methylated amorphous SiO2 (a model of SiOCH), with 2.8 Si-CH3 and 1.4 OH per nm², reaction Mo(cht)(CO)3 → Mo(cht)(CO)2* + CO (Mo(cht)(CO)3 = tricarbonyl(cycloheptatriene)molybdenum), 1.45 nm² cell by r2SCAN+rVV10 (remark: one patch of a glass that a learned potential made; the slab may have a lower form) => Mo–O separation at the saddle point for the bond that forms 2.41 Å, Mo–C separation at the saddle point for the bond that breaks 2.71 Å, TS imaginary frequency (lower bound) 82 cm-1